We ran DFT (r2SCAN) on high-temperature tetragonal NbO(PO4) and found that its STH level depth is 1.48 eV and its self-trapping energy of the hole polaron is 0.419 eV.
We ran hybrid DFT (HSE06) on the strontium aluminum silicide SrAl2Si2 (P-3m1, No. 164) and found that its calculated band gap is 0.00 eV.
We ran r²SCAN+rVV10 on CdAlSbS (R3m, No. 160) (remark: no self-trapped carrier was found) and found that its self-trapping energy of the hole polaron is 0.00 eV.
We ran r²SCAN+rVV10, Reuss's bound at 300 K on antiperovskite La3InO (Pm-3m) and found that its Reuss bulk modulus KR at 300 K (r2SCAN) is 69.6 GPa.
We ran r²SCAN+rVV10 on wurtzite TlAs and found that its formation enthalpy is 0.10 eV per atom.
When the lithium strontium nitride LiSrN (P42/mmc, No. 131) is calculated with DFT (r2SCAN), the bulk modulus B0 is 58 GPa.
When Pb8Ti7NbO24 (Pm-3m) is calculated with hybrid DFT (HSE06) (remark: with spin-orbit coupling), the energy above the convex hull of competing phases is 82 meV per atom.
We ran DFT (r2SCAN) on LiBeAs (P4/nmm) and found that its volumetric mass density is 3.48 g/cm3, its energy above the convex hull of competing phases is -115 meV per atom and its atomisation energy per atom is 3.33 eV per atom. When LiBeAs (P4/nmm) is measured, the density is 3.41 g/cm³ (ZrSiS type, single crystal).
We ran HSE06+D3 on SrAlSiN3 (P21, No. 4) and found that its magnetization M is 0.00 μB/atom.
We ran band alignment in G0W0 (on r²SCAN's bands) on the (110) surface plane of Ga2SiS (I-42d, No. 122) and found that its IP (G0W0) is 6.04 eV and its EA (G0W0) is 3.74 eV.
When PbSnTe2 (R-3m) is calculated with G0W0 from r²SCAN, the calculated Eg (G0W0) is 0.69 eV.
We ran hybrid DFT (HSE06) on wurtz-stannite Cu2HgSiS4 and found that its atomic volume is 19.5 Å³/atom.
When CuSn2As3 (Cc) is calculated with DFT (r2SCAN), the formation enthalpy is -0.10 eV per atom.
We ran r²SCAN+U on Ni2SiO4 (Pnma) and found that its calculated band gap is 3.88 eV.
When TaRh5Ga4 (R-3m) is calculated with DFT (r2SCAN), the formation enthalpy is -0.66 eV per atom.
When N6SO2 (C2/c) is calculated with r²SCAN+rVV10, the formation enthalpy is 0.17 eV per atom.
When Al on Si's site in Zn2SiO4 (Pbca) is calculated with r²SCAN, against HSE06's band edges, the acceptor charge transition level referenced to the VBM is 1.72 eV and the depth of the deepest CTL from the closest band edge is 1.72 eV.
We ran DFT (r2SCAN) on the (100) surface plane of A15 W3Si (Pm-3n, No. 223) and found that its work function φ is 4.54 eV.
When the (110) surface plane of nickel tin tantalum oxide Ni7SnTa16O48 (P-1, No. 2) is calculated with r²SCAN+U, the surface energy γ is 1.27 J m⁻².
When Sb2TeS5 (P21/m, No. 11) is calculated with hybrid DFT (HSE06), the calculated minimum direct band gap is 2.36 eV.
We ran HSE06+D3 on the calcium cadmium oxide Ca3CdO4 (Cmmm, No. 65) and found that its formation enthalpy is -2.69 eV per atom.
When the (112) surface plane of manganese aluminum arsenide Mn2Al2As (C2/m, No. 12) is calculated with DFT (r2SCAN), the surface energy γ is 0.89 J m⁻².
We ran r²SCAN with spin-orbit coupling on Sb2TeSe2 (R3m) and found that its r2SCAN spin splitting at the conduction band minimum is 351 meV and its valley splitting energy at the top of the valence band with the r2SCAN meta-GGA is 0.000 meV.
When V_As in indium aluminum arsenide In7AlAs8 (F-43m, No. 216) is calculated with a hydrogen-like model (on r²SCAN+rVV10's band mass) (remark: a hydrogen-like estimate), the DD-RSH-CAM donor transition level below the conduction band minimum is 0.00 eV.